First-principles data

formula, case, theory, remark, "E(+2/+1) − Ev, m-HfO₂ [eV]", "E(+1/0) − Ev, m-HfO₂ [eV]"
vacant O site near the interface of (001)-oriented monoclinic HfO₂ on amorphous SiO₂, "located in the monoclinic-phase HfO₂, 0.7 Å off interface #1", r²SCAN, one site in one model; the same calculation in HSE06 missed its lab check, 3.13, 3.80